r²SCAN gives the Σ83 (119)[1-10] symmetric tilt grain boundary in fluorite CoSi2 (remark: may include another fault beside the boundary; a lower structure may exist) a radius of the largest interstitial hole, to the nearest nucleus of 2.34 Å.
r²SCAN predicts that the Σ59 (553)[1-10] symmetric tilt grain boundary in fcc Cu has a radius of the largest interstitial hole, to the nearest nucleus of 2.05 Å.
r²SCAN gives the Σ7 (321)[-111] symmetric tilt grain boundary in fcc Rh a radius of the largest interstitial hole, to the nearest nucleus of 2.13 Å.
r²SCAN predicts that the asymmetric 61.9° grain boundary (1 -5 5)/(-7 -1 1) (Σ17) in L12 Ni3Si (remark: its electronic or magnetic state is unsure) has a radius of the largest interstitial hole, to the nearest nucleus of 1.98 Å.
r²SCAN gives the Σ33 (554)[1-10] symmetric tilt grain boundary in fcc Al a radius of the largest interstitial hole, to the nearest nucleus of 2.31 Å.
r²SCAN gives the Σ3 (110)/(114)[1-10] asymmetric tilt grain boundary in bcc W a radius of the largest interstitial hole, to the nearest nucleus of 2.17 Å.
r²SCAN gives the Σ5 (430)/(100)[001] asymmetric tilt grain boundary in bcc Nb (remark: may depend on the cell's size) a radius of the largest interstitial hole, to the nearest nucleus of 2.21 Å.
r²SCAN predicts that the Σ31 (7-32)[11-2] symmetric tilt grain boundary in CsCl-type RuAl has a radius of the largest interstitial hole, to the nearest nucleus of 2.20 Å.
r²SCAN gives the 60° (3̄ 3 4̄)/(0 3 1̄) asymmetric grain boundary in θ-CuAl₂ a radius of the largest interstitial hole, to the nearest nucleus of 2.25 Å.
r²SCAN predicts that an fcc Ir bicrystal boundary of asymmetric tilt type, 56.4° about [111], plane pair (5̄ 9 4̄)/(1̄8 7 11) (remark: may depend on the cell's size) has a radius of the largest interstitial hole, to the nearest nucleus of 2.25 Å.
r²SCAN gives the (201) twin boundary in m-HfO₂ a radius of the largest interstitial hole, to the nearest nucleus of 2.35 Å.
r²SCAN predicts that the Σ3 (110) twist grain boundary in CsCl-type NiAl has a radius of the largest interstitial hole, to the nearest nucleus of 1.81 Å.
r²SCAN gives the Σ33(118)[11̄0] symmetric tilt GB in bcc Ta a radius of the largest interstitial hole, to the nearest nucleus of 2.07 Å.
r²SCAN predicts that the twin boundary on (325̄2) in hcp Ru has a radius of the largest interstitial hole, to the nearest nucleus of 2.14 Å.
r²SCAN gives the Σ21 (541)[-111] symmetric tilt grain boundary in bcc Mo a radius of the largest interstitial hole, to the nearest nucleus of 2.02 Å.
r²SCAN gives the Σ33 (225)[1-10] symmetric tilt grain boundary in diamond-cubic Si a radius of the largest interstitial hole, to the nearest nucleus of 2.68 Å.